We ran LDA on orthorhombic HfSiC$_{2}$ (Pmn2$_{1}$, #31) and found that its density of states within about 0.2 eV of the Fermi level is 0.168 states/eV per atom.